Relaxed structures from a DFT study of S on Ge's site next to Sn on Ge's site in Ge (Fd-3m)

They can include metastable forms and reference structures, such as a clean host or a free molecule. Learned potentials proposed many of the starting structures, and made any amorphous part.

A periodic cell (Ge214SSn), relaxed in HSE06:
216
Lattice="-16.9712 0.0001 0 -0.0001 16.9732 0 0 0 -16.9735" pbc="T T T"
Ge -16.258 0.696 -16.272
Ge -10.604 0.705 -16.267
Ge -4.947 0.701 -16.256
Ge -13.431 3.532 -16.272
Ge -7.772 3.531 -16.267
Ge -2.11 3.499 -16.303
Ge -16.252 6.354 -16.289
Ge -10.595 6.359 -16.272
Ge -4.948 6.36 -16.272
Ge -13.398 9.183 -16.303
Ge -7.769 9.195 -16.259
Ge -2.115 9.188 -16.283
Ge -16.259 12.022 -16.272
Ge -10.6 12.02 -16.256
Ge -4.957 12.031 -16.27
Ge -13.43 14.846 -16.267
Ge -2.122 14.843 -16.259
Ge -7.778 14.851 -16.26
Ge -12.018 2.119 -14.854
Ge -0.705 2.1 -14.865
Ge -14.845 4.946 -14.86
Ge -9.182 4.947 -14.854
Ge -3.541 4.892 -14.91
Ge -12 7.778 -14.865
Ge -0.695 7.768 -14.882
Ge -14.791 10.614 -14.91
Ge -3.533 10.606 -14.878
Ge -14.846 16.256 -14.854
Ge -6.365 2.117 -14.845
Ge -6.351 7.776 -14.841
Ge -9.178 10.61 -14.839
Ge -12.016 13.439 -14.845
Ge -6.364 13.438 -14.841
Ge -0.704 13.424 -14.84
Ge -9.193 16.266 -14.848
Ge -3.537 16.252 -14.839
Ge -16.256 3.509 -13.46
Ge -2.106 6.286 -13.528
Ge -13.408 6.358 -13.46
Ge -16.185 9.179 -13.528
Ge -13.43 0.698 -13.442
Ge -7.776 0.702 -13.433
Ge -2.121 0.701 -13.437
Ge -10.597 3.532 -13.442
Ge -4.947 3.535 -13.438
Ge -7.778 6.37 -13.434
Ge -10.6 9.194 -13.437
Ge -4.963 9.248 -13.433
Ge -13.434 12.02 -13.438
Ge -7.764 12.021 -13.418
Ge -2.175 12.037 -13.433
Ge -10.601 14.85 -13.433
Ge -4.948 14.838 -13.418
Ge -16.269 14.851 -13.434
Ge -3.567 7.685 -12.159
Ge -0.613 10.639 -12.158
Ge -0.698 4.917 -12.056
Ge -14.816 7.771 -12.056
Ge -14.844 2.109 -12.028
Ge -9.182 2.125 -12.022
Ge -3.538 2.116 -12.023
Ge -12.008 4.945 -12.028
Ge -6.338 4.981 -12.023
Ge -9.187 7.786 -12.016
Ge -12.016 10.611 -12.023
Ge -6.34 10.65 -11.965
Ge -14.88 13.411 -12.023
Ge -9.186 13.439 -12.017
Ge -3.577 13.413 -11.965
Ge -12.024 16.256 -12.022
Ge -6.366 16.26 -12.017
Ge -0.714 16.261 -12.016
S -1.548 8.621 -11.399
Ge -16.167 6.268 -10.684
Ge -16.263 0.703 -10.61
Ge -10.593 0.693 -10.61
Ge -4.951 0.702 -10.605
Ge -13.398 3.499 -10.62
Ge -2.115 3.529 -10.616
Ge -7.764 3.551 -10.61
Ge -10.602 6.365 -10.61
Ge -4.945 6.406 -10.553
Ge -13.428 9.188 -10.616
Ge -7.768 9.197 -10.604
Ge -16.305 12.018 -10.553
Ge -10.602 12.024 -10.605
Ge -13.45 14.837 -10.61
Ge -7.767 14.84 -10.595
Ge -2.124 14.842 -10.604
Ge -4.88 11.953 -10.479
Ge -3.323 10.397 -9.328
Ge -12 2.101 -9.194
Ge -6.377 2.11 -9.195
Ge -0.708 2.116 -9.195
Ge -14.801 4.902 -9.207
Ge -3.567 4.908 -9.198
Ge -9.184 4.959 -9.193
Ge -12.015 7.781 -9.195
Sn -0.689 7.761 -9.179
Ge -14.807 10.64 -9.198
Ge -9.185 10.614 -9.19
Ge -6.351 13.424 -9.189
Ge -12.009 13.451 -9.195
Ge -14.858 16.258 -9.193
Ge -9.185 16.258 -9.194
Ge -3.541 16.258 -9.19
Ge -6.35 7.837 -9.14
Ge -0.764 13.424 -9.14
Ge -13.442 0.707 -7.784
Ge -7.791 0.708 -7.776
Ge -2.127 0.704 -7.78
Ge -16.269 3.543 -7.791
Ge -10.607 3.543 -7.785
Ge -4.979 3.517 -7.773
Ge -13.442 6.371 -7.791
Ge -7.772 6.378 -7.779
Ge -10.603 9.2 -7.781
Ge -4.923 9.312 -7.795
Ge -7.782 12.035 -7.768
Ge -2.24 11.997 -7.795
Ge -13.416 12.052 -7.773
Ge -16.277 14.846 -7.779
Ge -10.607 14.865 -7.776
Ge -4.962 14.855 -7.768
Ge -2.278 6.331 -7.706
Ge -16.23 9.351 -7.707
Ge -14.858 2.126 -6.371
Ge -9.2 2.128 -6.364
Ge -3.54 2.12 -6.366
Ge -12.026 4.959 -6.371
Ge -6.372 4.957 -6.36
Ge -0.717 4.965 -6.375
Ge -14.864 7.79 -6.375
Ge -9.192 7.786 -6.362
Ge -12.019 10.613 -6.367
Ge -14.856 13.445 -6.36
Ge -9.201 13.445 -6.362
Ge -12.027 16.273 -6.364
Ge -6.372 16.275 -6.362
Ge -0.713 16.266 -6.362
Ge -3.625 7.831 -6.335
Ge -6.38 10.619 -6.348
Ge -0.758 10.698 -6.335
Ge -3.546 13.454 -6.348
Ge -16.267 0.708 -4.956
Ge -13.435 3.536 -4.961
Ge -2.126 3.537 -4.954
Ge -16.275 6.377 -4.955
Ge -10.608 6.368 -4.956
Ge -13.437 9.199 -4.955
Ge -2.125 9.198 -4.954
Ge -10.61 0.71 -4.95
Ge -4.955 0.711 -4.946
Ge -7.783 3.538 -4.949
Ge -4.976 6.371 -4.926
Ge -7.786 9.203 -4.943
Ge -16.27 12.049 -4.926
Ge -10.61 12.028 -4.947
Ge -4.964 12.037 -4.942
Ge -13.437 14.857 -4.949
Ge -7.782 14.855 -4.947
Ge -2.13 14.86 -4.943
Ge -14.85 4.952 -3.552
Ge -12.024 2.125 -3.539
Ge -6.368 2.126 -3.535
Ge -0.71 2.119 -3.541
Ge -9.198 4.953 -3.538
Ge -3.541 4.952 -3.538
Ge -12.018 7.783 -3.541
Ge -6.386 7.785 -3.521
Ge -0.715 7.788 -3.536
Ge -14.851 10.614 -3.538
Ge -9.195 10.614 -3.534
Ge -3.542 10.615 -3.54
Ge -12.025 13.442 -3.535
Ge -6.371 13.444 -3.523
Ge -0.712 13.459 -3.521
Ge -14.852 16.272 -3.538
Ge -9.195 16.269 -3.534
Ge -3.541 16.269 -3.534
Ge -13.434 0.708 -2.124
Ge -7.778 0.708 -2.12
Ge -2.122 0.698 -2.126
Ge -16.26 3.533 -2.135
Ge -10.607 3.536 -2.124
Ge -4.95 3.535 -2.121
Ge -13.432 6.362 -2.135
Ge -7.789 6.364 -2.116
Ge -2.122 6.363 -2.126
Ge -16.261 9.196 -2.126
Ge -10.597 9.195 -2.127
Ge -4.953 9.198 -2.123
Ge -13.434 12.023 -2.121
Ge -7.785 12.027 -2.115
Ge -2.125 12.027 -2.123
Ge -16.263 14.862 -2.116
Ge -10.607 14.852 -2.12
Ge -4.954 14.859 -2.115
Ge -14.849 2.12 -0.712
Ge -9.193 2.122 -0.708
Ge -3.541 2.101 -0.721
Ge -0.704 4.942 -0.723
Ge -12.019 4.95 -0.712
Ge -6.369 4.951 -0.71
Ge -14.84 7.777 -0.723
Ge -9.188 7.781 -0.702
Ge -3.54 7.777 -0.715
Ge -12 10.614 -0.721
Ge -6.366 10.611 -0.707
Ge -0.704 10.613 -0.715
Ge -14.849 13.442 -0.711
Ge -9.195 13.44 -0.699
Ge -3.538 13.439 -0.707
Ge -12.021 16.267 -0.708
Ge -6.367 16.269 -0.699
Ge -0.709 16.262 -0.702

A periodic cell (Ge214SSn, charge +1, net moment 1 μB), relaxed in HSE06:
216
Lattice="-16.9712 0.0001 0 -0.0001 16.9732 0 0 0 -16.9735" pbc="T T T"
Ge -16.263 0.706 -16.267
Ge -10.607 0.707 -16.267
Ge -4.954 0.708 -16.27
Ge -13.435 3.534 -16.267
Ge -7.78 3.535 -16.269
Ge -2.12 3.52 -16.283
Ge -16.256 6.362 -16.271
Ge -10.606 6.362 -16.27
Ge -4.955 6.36 -16.273
Ge -13.433 9.186 -16.269
Ge -7.795 9.195 -16.282
Ge -2.124 9.191 -16.287
Ge -16.266 12.021 -16.279
Ge -10.608 12.024 -16.267
Ge -4.953 12.031 -16.271
Ge -13.435 14.852 -16.267
Ge -7.781 14.853 -16.267
Ge -2.13 14.855 -16.269
Ge -12.022 2.12 -14.852
Ge -6.369 2.118 -14.854
Ge -0.707 2.12 -14.855
Ge -14.85 4.948 -14.852
Ge -9.196 4.946 -14.854
Ge -3.545 4.92 -14.88
Ge -12.017 7.779 -14.853
Ge -6.395 7.77 -14.88
Ge -0.735 7.763 -14.868
Ge -14.837 10.625 -14.864
Ge -9.195 10.609 -14.855
Ge -3.552 10.58 -14.868
Ge -12.019 13.441 -14.855
Ge -6.367 13.437 -14.852
Ge -0.691 13.45 -14.864
Ge -14.846 16.268 -14.855
Ge -9.195 16.266 -14.852
Ge -3.537 16.27 -14.853
Ge -2.123 6.315 -13.472
Ge -16.204 9.126 -13.499
Ge -5 9.192 -13.472
Ge -2.189 12.083 -13.498
Ge -13.435 0.706 -13.438
Ge -7.781 0.706 -13.439
Ge -2.124 0.711 -13.44
Ge -16.261 3.531 -13.44
Ge -10.608 3.533 -13.439
Ge -4.955 3.529 -13.44
Ge -13.432 6.363 -13.445
Ge -7.785 6.36 -13.44
Ge -10.604 9.192 -13.44
Ge -13.424 12.021 -13.435
Ge -7.784 12.026 -13.44
Ge -16.266 14.864 -13.435
Ge -10.608 14.852 -13.438
Ge -4.952 14.856 -13.445
Ge -3.603 7.713 -12.14
S -0.618 10.697 -12.112
Ge -14.846 2.12 -12.023
Ge -9.196 2.119 -12.024
Ge -3.539 2.12 -12.024
Ge -12.019 4.948 -12.021
Ge -6.373 4.942 -12.028
Ge -0.708 4.937 -12.022
Ge -14.834 7.764 -11.995
Ge -9.194 7.776 -12.024
Ge -12.011 10.608 -12.023
Ge -6.378 10.608 -12.022
Ge -14.837 13.45 -12.039
Ge -9.195 13.441 -12.023
Ge -3.551 13.453 -11.995
Ge -12.021 16.266 -12.025
Ge -6.367 16.269 -12.021
Ge -0.707 16.277 -12.023
Ge -16.261 0.711 -10.606
Ge -10.608 0.706 -10.609
Ge -4.954 0.71 -10.608
Ge -13.419 3.52 -10.61
Ge -7.783 3.532 -10.609
Ge -2.123 3.528 -10.607
Ge -16.23 6.315 -10.607
Ge -10.604 6.361 -10.608
Ge -4.959 6.356 -10.611
Ge -13.415 9.191 -10.606
Ge -7.786 9.193 -10.607
Sn -2.131 9.184 -10.599
Ge -10.604 12.026 -10.606
Ge -5 12.057 -10.607
Ge -13.432 14.855 -10.6
Ge -7.795 14.868 -10.61
Ge -2.124 14.872 -10.606
Ge -16.203 12.084 -10.539
Ge -12.012 2.115 -9.191
Ge -6.365 2.125 -9.194
Ge -0.706 2.12 -9.191
Ge -14.822 4.921 -9.185
Ge -9.189 4.95 -9.194
Ge -3.53 4.953 -9.2
Ge -12.013 7.772 -9.186
Ge -6.362 7.785 -9.2
Ge -14.833 10.581 -9.178
Ge -9.194 10.61 -9.191
Ge -12.017 13.439 -9.193
Ge -6.395 13.465 -9.185
Ge -0.735 13.454 -9.178
Ge -14.848 16.27 -9.193
Ge -9.199 16.275 -9.191
Ge -3.543 16.275 -9.186
Ge -0.59 7.713 -9.127
Ge -3.602 10.726 -9.127
Ge -13.432 0.708 -7.776
Ge -7.779 0.711 -7.778
Ge -2.122 0.71 -7.776
Ge -16.261 3.53 -7.775
Ge -10.603 3.536 -7.778
Ge -4.948 3.541 -7.781
Ge -13.429 6.36 -7.774
Ge -7.774 6.367 -7.781
Ge -2.119 6.356 -7.771
Ge -10.604 9.194 -7.776
Ge -4.959 9.197 -7.771
Ge -13.431 12.031 -7.777
Ge -7.785 12.026 -7.775
Ge -16.256 14.856 -7.777
Ge -10.607 14.855 -7.776
Ge -4.955 14.858 -7.774
Ge -16.23 9.192 -7.729
Ge -2.123 12.057 -7.729
Ge -14.847 2.119 -6.36
Ge -9.192 2.123 -6.363
Ge -3.536 2.125 -6.365
Ge -12.015 4.947 -6.361
Ge -0.702 4.942 -6.357
Ge -6.363 4.952 -6.366
Ge -9.19 7.779 -6.365
Ge -3.53 7.785 -6.367
Ge -12.018 10.607 -6.362
Ge -6.373 10.613 -6.357
Ge -0.708 10.608 -6.351
Ge -14.85 13.437 -6.363
Ge -9.196 13.44 -6.36
Ge -12.022 16.266 -6.362
Ge -6.368 16.272 -6.361
Ge -0.709 16.269 -6.362
Ge -14.822 7.77 -6.335
Ge -3.545 13.465 -6.335
Ge -4.951 0.711 -4.95
Ge -7.778 3.537 -4.952
Ge -10.603 6.364 -4.95
Ge -4.949 6.367 -4.955
Ge -16.262 0.706 -4.948
Ge -10.606 0.708 -4.95
Ge -13.433 3.535 -4.949
Ge -2.12 3.531 -4.946
Ge -16.261 6.36 -4.944
Ge -13.419 9.195 -4.935
Ge -7.783 9.195 -4.946
Ge -2.123 9.193 -4.943
Ge -16.261 12.026 -4.945
Ge -10.608 12.025 -4.948
Ge -4.955 12.026 -4.944
Ge -13.435 14.853 -4.948
Ge -7.78 14.854 -4.949
Ge -2.12 14.868 -4.935
Ge -12.02 2.121 -3.535
Ge -6.366 2.123 -3.537
Ge -0.706 2.119 -3.533
Ge -14.847 4.946 -3.533
Ge -9.192 4.949 -3.537
Ge -3.536 4.95 -3.54
Ge -12.012 7.777 -3.53
Ge -6.365 7.779 -3.54
Ge -0.706 7.776 -3.535
Ge -14.846 10.609 -3.534
Ge -9.196 10.61 -3.533
Ge -3.539 10.61 -3.535
Ge -12.022 13.438 -3.534
Ge -6.369 13.44 -3.533
Ge -0.707 13.441 -3.534
Ge -14.849 16.266 -3.534
Ge -9.194 16.267 -3.535
Ge -3.539 16.275 -3.53
Ge -13.435 0.707 -2.121
Ge -7.779 0.708 -2.122
Ge -2.121 0.706 -2.12
Ge -16.262 3.533 -2.121
Ge -10.606 3.535 -2.122
Ge -4.951 3.536 -2.126
Ge -13.432 6.362 -2.122
Ge -7.779 6.364 -2.126
Ge -2.122 6.361 -2.125
Ge -16.261 9.192 -2.125
Ge -10.608 9.194 -2.12
Ge -4.954 9.194 -2.125
Ge -13.435 12.024 -2.121
Ge -7.781 12.025 -2.12
Ge -2.124 12.026 -2.125
Ge -16.263 14.852 -2.121
Ge -10.608 14.852 -2.121
Ge -4.954 14.855 -2.122
Ge -14.849 2.12 -0.707
Ge -9.194 2.121 -0.708
Ge -3.539 2.115 -0.716
Ge -12.021 4.948 -0.707
Ge -6.368 4.947 -0.713
Ge -0.709 4.947 -0.71
Ge -14.848 7.779 -0.711
Ge -9.199 7.777 -0.716
Ge -3.543 7.772 -0.716
Ge -12.021 10.61 -0.707
Ge -6.367 10.607 -0.71
Ge -0.707 10.608 -0.718
Ge -14.846 13.441 -0.71
Ge -9.195 13.438 -0.707
Ge -3.537 13.439 -0.711
Ge -12.021 16.267 -0.708
Ge -6.367 16.266 -0.707
Ge -0.706 16.266 -0.707

A periodic cell (Ge214SSn, charge +2), relaxed in HSE06:
216
Lattice="-16.9712 0.0001 0 -0.0001 16.9732 0 0 0 -16.9735" pbc="T T T"
Ge -16.262 0.717 -16.264
Ge -10.601 0.714 -16.266
Ge -4.966 0.723 -16.267
Ge -13.432 3.532 -16.267
Ge -7.775 3.54 -16.266
Ge -2.125 3.529 -16.264
Ge -16.261 6.333 -16.263
Ge -10.592 6.349 -16.267
Ge -4.953 6.362 -16.254
Ge -13.379 9.162 -16.262
Ge -7.785 9.19 -16.264
Ge -10.598 12.025 -16.264
Ge -4.982 12.026 -16.263
Ge -13.421 14.866 -16.261
Ge -7.783 14.855 -16.267
Ge -2.154 14.908 -16.262
Ge -2.179 9.136 -16.231
Sn -16.229 12.058 -16.231
Ge -12.019 2.12 -14.851
Ge -3.537 4.944 -14.852
Ge -6.371 7.778 -14.852
Ge -12.017 13.434 -14.855
Ge -14.853 16.27 -14.855
Ge -9.194 16.268 -14.851
Ge -6.373 2.128 -14.849
Ge -0.709 2.122 -14.848
Ge -14.839 4.937 -14.841
Ge -9.187 4.942 -14.849
Ge -11.99 7.749 -14.84
Ge -0.664 7.77 -14.846
Ge -14.772 10.484 -14.774
Ge -9.192 10.607 -14.848
Ge -3.545 10.652 -14.846
Ge -6.378 13.448 -14.841
Ge -0.831 13.515 -14.774
Ge -3.566 16.297 -14.84
Ge -13.434 0.706 -13.436
Ge -7.782 0.709 -13.435
Ge -2.124 0.714 -13.433
Ge -16.264 3.532 -13.434
Ge -10.605 3.533 -13.435
Ge -4.954 3.535 -13.434
Ge -13.429 6.357 -13.431
Ge -7.78 6.361 -13.434
Ge -2.135 6.37 -13.443
Ge -16.26 9.162 -13.381
Ge -10.601 9.191 -13.433
Ge -4.945 9.18 -13.443
Ge -13.421 12.028 -13.423
Ge -7.783 12.022 -13.434
Ge -2.154 12.026 -13.381
Ge -16.259 14.866 -13.423
Ge -10.608 14.853 -13.436
Ge -4.958 14.858 -13.431
Ge -14.849 2.12 -12.02
Ge -9.194 2.121 -12.021
Ge -3.538 2.124 -12.019
Ge -12.016 4.945 -12.018
Ge -6.366 4.949 -12.021
Ge -0.704 4.955 -12.028
Ge -14.839 7.749 -11.992
Ge -9.19 7.777 -12.019
Ge -3.535 7.78 -12.018
Ge -12.011 10.603 -12.012
Ge -6.36 10.612 -12.028
Ge -0.706 10.609 -12.006
Ge -14.853 13.434 -12.019
Ge -9.194 13.438 -12.02
Ge -3.566 13.448 -11.992
Ge -12.021 16.266 -12.023
Ge -6.37 16.271 -12.018
Ge -0.713 16.277 -12.012
Ge -16.263 0.714 -10.602
Ge -10.607 0.707 -10.608
Ge -4.952 0.709 -10.606
Ge -13.433 3.533 -10.607
Ge -7.78 3.535 -10.607
Ge -2.124 3.54 -10.611
Ge -16.265 6.349 -10.593
Ge -10.605 6.362 -10.607
Ge -4.953 6.362 -10.607
Ge -13.431 9.191 -10.602
Ge -7.775 9.191 -10.611
Ge -2.124 9.191 -10.602
Ge -16.262 12.025 -10.599
Ge -10.601 12.023 -10.602
Ge -4.966 12.021 -10.593
Ge -13.435 14.853 -10.609
Ge -7.782 14.854 -10.607
Ge -2.124 14.856 -10.602
Ge -12.019 2.121 -9.195
Ge -6.366 2.122 -9.194
Ge -0.709 2.126 -9.189
Ge -14.847 4.942 -9.188
Ge -9.193 4.948 -9.194
Ge -3.538 4.949 -9.195
Ge -12.017 7.777 -9.191
Ge -6.366 7.778 -9.195
Ge -0.708 7.775 -9.193
Ge -14.846 10.607 -9.193
Ge -9.188 10.606 -9.189
Ge -3.54 10.607 -9.193
Ge -12.019 13.438 -9.195
Ge -6.373 13.44 -9.188
Ge -0.709 13.441 -9.193
Ge -14.849 16.269 -9.195
Ge -9.194 16.268 -9.195
Ge -3.539 16.27 -9.191
Ge -13.433 0.709 -7.783
Ge -7.78 0.708 -7.781
Ge -2.124 0.705 -7.776
Ge -16.264 3.54 -7.776
Ge -10.606 3.535 -7.781
Ge -4.952 3.534 -7.781
Ge -13.432 6.361 -7.781
Ge -7.78 6.363 -7.781
Ge -2.123 6.362 -7.783
Ge -16.262 9.19 -7.786
Ge -10.61 9.191 -7.776
Ge -4.953 9.192 -7.783
Ge -13.432 12.022 -7.784
Ge -7.775 12.023 -7.776
Ge -2.125 12.025 -7.786
Ge -16.264 14.855 -7.784
Ge -10.605 14.854 -7.783
Ge -4.954 14.855 -7.781
Ge -14.847 2.128 -6.374
Ge -9.193 2.122 -6.367
Ge -3.537 2.121 -6.367
Ge -12.019 4.949 -6.366
Ge -6.368 4.947 -6.369
Ge -0.713 4.952 -6.363
Ge -14.85 7.778 -6.372
Ge -9.194 7.778 -6.367
Ge -3.547 7.768 -6.377
Ge -12.026 10.612 -6.361
Ge -6.362 10.603 -6.363
Ge -0.708 10.607 -6.383
Ge -14.839 13.448 -6.378
Ge -9.187 13.44 -6.374
Ge -3.537 13.437 -6.372
Ge -12.017 16.271 -6.371
Ge -6.366 16.268 -6.366
Ge -0.704 16.261 -6.361
Ge -16.265 0.723 -4.966
Ge -10.605 0.709 -4.953
Ge -4.953 0.709 -4.954
Ge -13.432 3.535 -4.955
Ge -7.78 3.534 -4.953
Ge -2.123 3.533 -4.954
Ge -16.252 6.362 -4.954
Ge -10.606 6.362 -4.954
Ge -4.955 6.36 -4.955
Ge -7.782 9.192 -4.954
Ge -2.125 9.19 -4.981
Ge -16.261 12.026 -4.983
Ge -10.592 12.022 -4.966
Ge -4.953 12.035 -4.954
Ge -13.429 14.858 -4.959
Ge -7.78 14.855 -4.955
Ge -13.442 9.18 -4.946
Ge -2.135 14.846 -4.946
Ge -0.749 7.758 -3.557
Ge -3.557 10.566 -3.557
Ge -11.99 13.448 -3.567
Ge -14.839 16.297 -3.567
Ge -12.017 2.124 -3.539
Ge -6.366 2.121 -3.538
Ge -0.708 2.122 -3.541
Ge -14.85 4.944 -3.538
Ge -9.194 4.949 -3.538
Ge -3.547 4.939 -3.547
Ge -12.016 7.78 -3.536
Ge -6.376 7.768 -3.547
Ge -9.192 10.607 -3.541
Ge -14.844 10.652 -3.546
Ge -6.371 13.437 -3.538
Ge -0.664 13.443 -3.546
Ge -9.19 16.27 -3.539
Ge -3.536 16.271 -3.536
Ge -16.228 9.135 -2.18
Ge -13.379 12.026 -2.154
Ge -2.18 12.059 -2.18
Ge -16.26 14.908 -2.154
Ge -13.431 0.714 -2.124
Ge -7.775 0.705 -2.124
Ge -2.124 0.714 -2.124
Ge -16.262 3.529 -2.125
Ge -10.61 3.54 -2.124
Ge -4.953 3.533 -2.123
Ge -2.125 6.335 -2.126
Ge -13.441 6.37 -2.135
Ge -7.782 6.362 -2.123
Ge -10.6 9.191 -2.124
Ge -4.98 9.19 -2.126
Ge -7.785 12.025 -2.125
Ge -4.945 14.846 -2.135
Ge -10.601 14.856 -2.124
S -0.787 10.529 -0.787
Ge -14.772 13.515 -0.831
Ge -14.846 2.122 -0.709
Ge -9.188 2.126 -0.709
Ge -3.54 2.122 -0.708
Ge -0.708 4.933 -0.708
Ge -12.026 4.955 -0.704
Ge -6.362 4.952 -0.713
Ge -14.844 7.77 -0.664
Ge -9.192 7.775 -0.708
Ge -3.557 7.758 -0.749
Ge -12.004 10.609 -0.706
Ge -6.382 10.607 -0.708
Ge -9.192 13.441 -0.709
Ge -3.545 13.443 -0.664
Ge -12.011 16.277 -0.713
Ge -6.36 16.261 -0.704
Ge -0.706 16.283 -0.706
